Simulation summary

bare cubic TaN(100), distorted, C atom (in C6H18N3Sn; bonded to 3 H and N; one of 6 alike) of reacted Sn(NMe2)4 (split into C6H18N3Sn (on Ta) and C2H6N (on Ta)), coverage 0.65 per nm² | RPBE ΔSCF on r²SCAN+rVV10 geometries (remark: not checked against measurements; the thin slab distorts; the surface is metastable, as it has a lower form; the slab is probably too thin, so it may be 0.4 eV off; other products may be lower) | C 1s BE shift vs. C bonded to 3 H and N in Sn(NMe2)4(g) (WF of adsorbate-free surface added): -1.54 eV
antipolar orthorhombic (Pbca) ZrO2 with Ca on 6.25% of the cation sites and compensating vacancies on 3.12% of the O sites, clamped to the polar phase's (001) plane at 0% biaxial strain, in its own lowest orientation, one quasi-random Zr30Ca2O62 cell | r²SCAN+rVV10 | effective coordination number of calcium: 5.8 | average bond distance of Ca to its bonded neighbors: 2.312 angstrom | effective coordination number of zirconium: 6.6 | average bond distance of Zr to its bonded neighbors: 2.142 angstrom | effective coordination number of oxygen: 3.4 | average bond distance of O to its bonded neighbors: 2.145 angstrom
diamond-cubic Ge in Fd-3m, cubic, N–vacancy pair (Vac_Ge–N_Ge), at the measured lattice, charge 0, spin 1/2, about Cs symmetry, nucleus: N with 3 Ge at 1.94 to 1.95 Å, part of the defect, 4.35 Å from the atom with the most spin | PBEsol on HSE06 geometries (remark: probably depends on the cell's size; sensitive to the k-mesh) | isotropic ¹⁴N hfcc: 0.88 MHz | ¹⁴N anisotropic hyperfine constant b (A∥ = a + 2b): 0.15 MHz | ¹⁴N nuclear quadrupole coupling constant: -3.94 MHz | ∫(ρ↑ − ρ↓) dV over the atom's Voronoi cell: 0.004 electrons
the aqueous cleavage of the In-O bond of In(OH)F(H2O)-OIn(OH)2(H2O) (a cluster model of In2O3) by HF with H3O⁺, 3 further explicit waters, etchant at 1 mol/L, its parts already together, a path on which the metal first binds the new group | r²SCAN-D4/SMD//B3LYP-D4 (remark: this method missed its lab check; the change with temperature is unreliable; a structure keeps a stray imaginary mode; the metal has fewer neighbors than in many solids, so may react far more easily than its film; the metal may hold too few waters; ωB97M-V's barriers on metals are below measured ones; forms with a further bridge, which can be much lower, were left out) | per-bond log10 TST rate (rate in s⁻¹) for 1 M preassociated etchant at T = 80 °C: 5.6
substrate-free HfO2 film with a thickness of 2 cation layers, cut parallel to the (010) plane of the polar Pca21 crystal, polar along c, each face carrying 2 × 2 F in place of 2 O per 26 Å² | r²SCAN on r²SCAN+rVV10 geometries (remark: not checked against measurements; it may have no barrier to the lower form; only metastable) | surface energy σ (mean of both faces, relative to the crystal and free HF and H2O at 0 K): -0.99 J/m² | E − E_ref (ref.: bulk monoclinic P21/c with isolated HF and H2O at 0 K): -755.9 meV per cation
amorphous ternary oxide containing gallium and zinc in a mole ratio of 1 to 2, Zn atom (bonded to 4 O; 2.52 Å from the defect) at an O vacancy holding two H (charge +2; as one H on metal and a hydroxyl; the missing O was bonded to 1 Ga and 3 Zn; nearest metals Ga at 1.7 Å, Zn at 2.1 Å, Zn at 2.3 Å, Zn at 2.9 Å and Ga at 3.4 Å) | r²SCAN (remark: not checked against measurements; a learned potential made the glass; without the cell's charged background, about 0.2 eV higher per unit of positive charge; with the core hole its sign may differ) | initial-state ΔBE(Zn 1s) vs. the Zn mean in the defect-free film: 0.74 eV | Zn 1s BE shift (initial state only, same atom, defective minus pristine): 0.96 eV
3C-SiC, substitutional Cu on the Si site, 3C polytype, charge -2, spin 1/2, about C1 symmetry, nucleus: C with 3 Si at 1.80 to 1.82 Å and 1 Cu at 2.04 Å, 2.04 Å from the atom with the most spin | r²SCAN on HSE06 geometries (remark: in a test radical the isotropic part was over 25% off the all-electron value) | isotropic HFCC for ¹³C: 13.7 MHz | axial component b of the carbon-13 hyperfine tensor (A∥ = a + 2b): 6.39 MHz
CH3CH(CH3)OH* → CH3CH(CH2)OH* + H* step on an Ir(111) slab with 2.5 Me-amd per nm² already adsorbed, 1.61 nm² cell, Me-amd: N,N'-dimethylacetamidinate | harmonic transition-state theory on optB88-vdW//rev-vdW-DF2 (remark: the same calculation in rev-vdW-DF2 missed its lab check on clean surfaces' barriers; any barrier to entering the layer is left out; may be too fast, as any rise to the separated fragments isn't counted) | log₁₀ of the reaction probability per gas-surface collision at 300 °C, without blocking by the layer: -5.5
zinc-blende Ge0.5Si0.5, substitutional Er on the Ge site, chemically ordered cell, net defect charge +1, Er relaxes away from the substitutional site, carrier scattering of phonons omitted | r²SCAN + T-matrix and Boltzmann transport (remark: this method missed its lab check on dopants that give free carriers; the real, disordered material conducts heat much less well; sensitive to a small gap between the defect's levels) | defect density threshold for 10% suppression of κ_ph at T = 300 K: 7.3e+17 cm⁻³ | defect density threshold for 50% suppression of κ_ph at T = 300 K: 1.4e+19 cm⁻³
a-In–Ga–Zn–O with cation ratio In:Ga:Zn = 1:4:1, O atom (bonded to 2 Ga and 1 Zn; 2.76 Å from the defect) at an O vacancy with one H 3.1 Å away (charge -1; as H on metal; the missing O was bonded to 3 Ga; the metals nearest to the vacant site are Ga at 1.6 Å, Ga at 2.3 Å, Ga at 2.6 Å, Ga at 3.0 Å and Zn at 3.2 Å) | r²SCAN (remark: such values missed their lab check; a learned potential made the glass; it may ionize in a larger cell; metals trap two of the electrons, and in HSE06 such forms are almost never as stable as charge +1; includes a lasting rearrangement of the glass) | NQCC C_Q for ¹⁷O: -5.74 MHz | electric-field-gradient (EFG) asymmetry η: 0.85
hfac adsorbed on Al/Cu-terminated η2-CuAl(001) (axes b < c < a), hfac: hexafluoroacetylacetonate | rev-vdW-DF2 (remark: some starts fell apart, so it may be short-lived) | closest O(ads)–Al(surf) contact: 1.75 angstrom | closest C(ads)–Al(surf) contact: 2.13 angstrom | max. O-C bond length (adsorbate): 1.40 angstrom | longest C–C bond in the adsorbed species: 1.52 angstrom | max. C-F bond length (adsorbate): 1.40 angstrom
GaMe3 adsorbed on fluorinated rutile GeO2(110), with 5.6 terminal F and 5.6 bridging F per nm², molecular adsorption, coverage 0.93 nm⁻² | r²SCAN+rVV10 (remark: the gap nearly closes, so it's sensitive to the cell and method) | Q_Bader(adsorbate), net: 0.37 e | adsorption-induced vacuum level shift: -1.13 eV | unsigned net spin moment of the adsorbate by Hirshfeld population analysis: 0.36 μB
MgZn7Se8 in F-43m, Cd on Zn's site, an ordered alloy, on the 4b site with 4 Se neighbours at a mean 2.47 Å | r²SCAN with HSE06 band edges | only thermodynamically stable charge state: 0.00 e
alpha-GaN, Si–Li complex (Si_Ga–Li_Ga), charge +1, spin 1, about C1 symmetry, nucleus: Ga with 4 N at 1.93 to 1.98 Å, 1.94 Å from the atom with the most spin | DD-PBE0 on HSE06 geometries | nuclear quadrupole coupling constant (NQCC) of gallium-69: -11.2 MHz | ∫(ρ↑ − ρ↓) dV over the atom's Voronoi cell: -0.004 electrons
monoclinic ZrO2, Ta–Cl complex (Ta_Zr–Cl_O), charge +1, spin 1/2, on the O site with 3 Zr at a mean 2.09 Å, about C1 symmetry, nucleus: Zr with 7 O at 2.05 to 2.26 Å, 3.49 Å from the atom with the most spin | HSE | ∫(ρ↑ − ρ↓) dV over the atom's Voronoi cell: 0.008 electrons | net s-electron spin within the atom's projector augmented-wave sphere: 0.002 electrons | d-orbital spin population in the atom's PAW sphere: 0.006 electrons
β-Si3N4(0001) (NH2: 6.0/nm², NH: 6.0/nm²), reaction N-H* + SiH2(NMe2)2 → N-SiH2(NMe2)* + HNMe2 (first ligand exchange), 1.50 nm² surface cell | transition-state theory on r²SCAN+rVV10 (remark: this method missed its lab check on barriers; a higher saddle may lie on the way) | log10 of the first-order rate constant in s⁻¹ for barrier crossing from the adsorbed state at 100 °C: -3.1 | log10 of the first-order rate constant in s⁻¹ for barrier crossing from the adsorbed state at 200 °C: -0.1 | log10 of the first-order rate constant in s⁻¹ for barrier crossing from the adsorbed state at 300 °C: 1.9 | log10 of the first-order rate constant in s⁻¹ for barrier crossing from the adsorbed state at 400 °C: 3.2
bare wurtzite ZnO(10-10), reaction SiH2Cl2 → SiH2Cl* + Cl* (dissociative adsorption), 1.34 nm² surface cell | RPBE//r²SCAN+rVV10 (remark: not checked against measurements) | reaction energy from separated reactants to product at the most stable site found: -1.43 eV
melt-quenched amorphous InGaZnO4 (quench rate 3 K/ps), O atom (neighbours Ga at 1.85 Å (which has 4 O), Ga at 1.90 Å (3 O), In at 2.16 Å (5 O); 2.93 Å from the defect) at an O vacancy (charge 0; the missing O was bonded to 1 In, 1 Ga and 1 Zn; nearest metals Ga at 1.6 Å, Zn at 1.6 Å, In at 1.9 Å, Ga at 3.5 Å and Ga at 3.6 Å) | HSE06 ΔSCF on r²SCAN geometries (remark: not checked against measurements; a learned potential made the glass) | O 1s core-level binding energy shift relative to the O average in the defect-free film: 0.33 eV
one Se atom on suspended 1H-MoS2 monolayer with a closest-spaced top–bottom pair of S vacancies | transition-state theory on rev-vdW-DF2 on r²SCAN+rVV10 geometries (remark: not checked against measurements; bonds of the sheet break open; only between two bound sites, not for getting free; assumes that the spin changes freely; rough, by a factor of ten or more; no tunnelling) | log10 k (k in s⁻¹) for crossing the sheet's penetration barrier at 25 °C, starting from the landing site: -51.1 | log10 k (k in s⁻¹) for crossing the sheet's penetration barrier at 400 °C, starting from the landing site: -15.7
inward diffusion of B at the C49-TiSi2(021) surface terminated by Si, axes a < c < b, 1.2 B atoms/nm², from its most stable site up to 2.37 Å deep to that 2.37 to 4.73 Å deep | r²SCAN+rVV10 on rescaled rev-vdW-DF2 geometries (remark: not checked against measurements; the real surface would probably be partly covered by its own adatoms; metastable, as a structure with a displaced host atom lies lower; the saddle leads to a state with a displaced host atom; not the effective barrier, as the route passes a lower minimum that would trap the atom) | transition-state energy relative to the initial state, excluding zero-point energy: 1.12 eV
Al(hfac) adsorbed on Al-terminated θ-CuAl2(001) precovered with 8.2 F per nm², 1.83 nm² cell, hfac: hexafluoroacetylacetonate | optB88-vdW//rev-vdW-DF2 (remark: the same calculation in rev-vdW-DF2 missed its lab check on clean surfaces; the surface itself rearranges; may include a further rebuilding of the surface) | E_f [Al(s)/H2O(g)/CH4(g)/HF(g)/H2(g) references]: 6.69 eV | adsorption energy penalty vs. the clean surface (positive = weaker binding): 0.27 eV
C-type Y2O3, Zr–Ca complex (Zr_Y–Ca_Y), charge -1, spin 1/2, on the Y site with 6 O at a mean 2.28 Å and the Y site with 6 O at a mean 2.28 Å, about C1 symmetry, nucleus: Ca with 6 O at 2.35 to 2.44 Å, part of the defect, 3.57 Å from the atom with the most spin | PBEsol on HSE06 geometries (remark: the isotropic part lacks core polarization) | ⁴³Ca Fermi contact coupling: -1.20 MHz | anisotropic ⁴³Ca hyperfine constant b (A∥ = a + 2b): -0.04 MHz
a-In–Ga–Zn–O with cation ratio In:Ga:Zn = 4:1:1, In atom (bonded to 6 O; 3.53 Å from the defect) at interstitial H (charge -1; as a hydroxyl; nearest metals Zn at 2.4 Å, In at 2.6 Å, In at 2.7 Å, In at 3.0 Å and In at 3.3 Å) | r²SCAN (remark: such values missed their lab check, which had only other elements; a learned potential made the glass; metals trap two of the electrons, and in HSE06 such forms are almost never as stable as charge +1; includes a lasting rearrangement of the glass) | ¹¹⁵In NMR quadrupolar coupling parameter C_Q: 177 MHz | electric-field-gradient (EFG) asymmetry η: 0.24
pyridine adsorbed on α-quartz SiO2(10-10) with 7.6 vicinal silanols per nm², coverage 0.76 per nm², intact | RPBE-D3//r²SCAN+rVV10 (remark: the same calculation in r2SCAN+rVV10 missed its lab check) | E_ads (negative for stable adsorption): -0.75 eV
amorphous ternary oxide containing indium and zinc in a mole ratio of 2 to 1, O atom (bonded to 1 In and 2 Zn at 1.88 to 2.05 Å), defect-free, melt-quenched sample 8 | r²SCAN with semicore states (remark: such values missed their lab check; a learned potential made the glass) | NQCC C_Q for ¹⁷O: 4.70 MHz
Al(CH3CH(CH2)CH3)2(MeC(NMe)2)* dissociation to Al(CH3CH(CH2)CH3)(MeC(NMe)2)* + CH3CH(CH2)CH3* on Al/Ru-terminated RuAl(110), Me-amd: N,N'-dimethylacetamidinate | rev-vdW-DF2 (remark: this method puts whole depositions too far uphill) | surface reaction energy ΔE, each adsorbate in its own cell: -0.46 eV
initially bare Nb(110), after adsorbing 3.3 Br per nm², reaction HBr(g) → Br(surface) + 1/2 H2(g), 0.92 nm² cell | RPBE//r²SCAN+rVV10 (remark: r2SCAN+rVV10 missed its lab check) | coverage-averaged reaction energy, 0 → this coverage: -2.28 eV
lithium and titanium co-doped GaN, hexagonal BN-like polymorph with planarity enforced, 4.17% and 8.33% of cation sites respectively, cell and ions relaxed to zero stress, single Ga42Ti4Li2N48 SQS cell | r²SCAN+rVV10 | effective coordination number of gallium: 3.7 | average bond distance of Ga to its bonded neighbors: 1.950 angstrom | effective coordination number of titanium: 4.1 | average bond distance of Ti to its bonded neighbors: 1.959 angstrom | effective coordination number of lithium: 3.6 | average bond distance of Li to its bonded neighbors: 2.029 angstrom
diffusion of the interstitial O along the coincidence interface of tetragonal MoSi2(110) with two sheets of graphene, lattice-matched at 4:13 surface cells with a 13.9° twist, mismatch strain of 2.1% and 1.8% taken up by graphene | rev-vdW-DF2 (remark: the same calculation in r2SCAN missed its lab check; an idealized interface) | defect segregation energy, E_seg, from the MoSi2 bulk to the boundary (negative for attraction): -3.86 eV
cubic GaP, substitutional Pt on the Ga site, lowest formation energy configuration for each q | r²SCAN (remark: the spin is unsure; not checked against measurements) | (0/-1) defect level above the top of the valence band: 0.77 eV | pressure coefficient of ε(0/-1) − E_V: -10 meV/GPa | shift per unit pressure of the (0/-1) trap depth measured from the conduction band edge, E_C − E_T: -9 meV/GPa
F in an interstitial site at the (111) twin boundary of MnP-structured NiSi, most stable solute configuration, Γ = 1/1.14 atoms/nm² | r²SCAN | shortest F–Ni interatomic distance involving the solute: 2.49 angstrom
HfZrO4 in Pc, Sc on Hf's site next to Ta on Hf's site, polar orthorhombic phase, Hf and Zr in alternate (001) planes, charge +1, spin 1/2, about C1 symmetry, nucleus: Sc with 7 O at 2.11 to 2.42 Å, part of the defect, 2.16 Å from the atom with the most spin | HSE (remark: transition-metal guests' couplings missed their lab check) | a_iso(⁴⁵Sc): -14.9 MHz | anisotropic hyperfine constant b of ⁴⁵Sc (A∥ = a + 2b): -0.33 MHz